DFT results

- tetragonal Fe2RhSi (No. 129): r²SCAN magnetic moment per atom 1.3 Bohr magnetons per atom
- tetragonal ordered In0.25Al0.75As (No. 121): r²SCAN magnetic moment per atom 0.0 Bohr magnetons per atom
- rhombohedral YAuO2 (No. 166): r²SCAN magnetic moment per atom 0.0 Bohr magnetons per atom
- WCoP (P-62m): r²SCAN magnetic moment per atom 0.0 Bohr magnetons per atom
- Sc2NiRh5B2 (P4/mbm): r²SCAN magnetic moment per atom 0.2 Bohr magnetons per atom
- Fe2IrO6 (Pnn2): r2SCAN+U magnetic moment per atom 0.0 Bohr magnetons per atom
- H-LaBO3: GGA-PBE magnetic moment per atom 0.0 Bohr magnetons per atom
- Li2Mn3O6 (C2/m): r2SCAN+U magnetic moment per atom 0.0 Bohr magnetons per atom
- rhombohedral GdCl2 (No. 160): HSE06+D3 magnetic moment per atom 2.7 Bohr magnetons per atom
- EuMgPBr (R-3m): r2SCAN+rVV10 (remark: the magnetic order is undecided) magnetic moment per atom 1.8 Bohr magnetons per atom
- tetragonal RaAg2S2 (No. 141): r2SCAN+rVV10 magnetic moment per atom 0.0 Bohr magnetons per atom
- tetragonal RbCoF4 (No. 123): r2SCAN+U magnetic moment per atom 0.0 Bohr magnetons per atom